DFT results

HfZn₂/c-BN(110) interface
functional: DFT-r2SCAN
interfacial energy σ: 2.49 J/m^2

R-3m Bi(01-12) on R-3 Zn2SiO4(11-20)
functional: r2SCAN+rVV10
shortest interatomic distance across the interface: 2.17 Å
interfacial dipole: -1.85 eV

a-Si₀.₈Ga₀.₂O₁.₃₈N₀.₃₅/4H-SiC stack
functional: r2SCAN with hybrid band edges
remark: a learned potential made the glass; this method failed a lab check: barrier for electrons
conduction band offset (barrier for electrons): 1.738 eV

β-AlGa₀.₇₅In₀.₂₅O₃/β-AlGaO₃ interface on a (2̄01) β-AlGaO₃ substrate
functional: a dielectric-dependent hybrid+SOC
remark: this method failed a lab check: barrier for holes
valence band offset (β-AlGa0.75In0.25O3 relative to β-AlGaO3): 0.223 eV

monoclinic NbTe₂(101̄) contact to cubic La₂Hf₂O₇(110)
functional: r2SCAN+rVV10 with HSE06 band edges
remark: this method failed a lab check: a barrier's change between two metals on one substrate
φ_Bn: 2.97 eV
φ_Bp: 2.93 eV

β-silicon nitride-structured Si₃N₄(101̄0)–Rh(111) interface
functional: r2SCAN+rVV10
interfacial separation: 1.87 Å

orthorhombic ZrPtGe(001)/hexagonal MoP(101̄0) interface
functional: r2SCAN+rVV10
separation work: 2.71 J/m^2
shortest interatomic distance across the interface: 2.36 Å
contact potential: -0.67 eV

body-centered tetragonal Pa(112)/monoclinic NbSb₂(101̄) interface
functional: r2SCAN+rVV10
separation work: 2.14 J/m^2
shortest interatomic distance across the interface: 2.71 Å
contact potential: -1.35 eV

Ta on 4H-SiC(000-1)
functional: r2SCAN with HSE06 band edges
remark: this method failed its lab check
φ_Bn: 0.61 eV
φ_Bp: 2.53 eV
measured: Ta on SiC (4H): Schottky barrier for electrons = 1.1 eV (film, (0001) face, n-type, I-V)

orthorhombic NiSi(001)/cubic YZn(100) interface
functional: r2SCAN+rVV10
separation work: 3.88 J/m^2
shortest interatomic distance across the interface: 2.73 Å
contact potential: 1.41 eV

In₀.₆₈₇₅Al₀.₀₆₂₅Ga₀.₂₅P/GaAs interface on a (001) GaAs substrate
functional: HSE06+SOC
conduction band offset (GaAs relative to In₀.₆₈₇₅Al₀.₀₆₂₅Ga₀.₂₅P): -0.053 eV
valence band offset (In₀.₆₈₇₅Al₀.₀₆₂₅Ga₀.₂₅P relative to GaAs): -0.421 eV
calculated energy gap of In₀.₆₈₇₅Al₀.₀₆₂₅Ga₀.₂₅P: 1.779 eV
calculated energy gap of GaAs: 1.304 eV

rhombohedral ZnGeO₃(0001)/rhombohedral Al₂O₃(0001) interface
functional: r2SCAN+rVV10
separation work: 2.73 J/m^2
shortest interatomic distance across the interface: 2.09 Å
interfacial dipole: -1.40 eV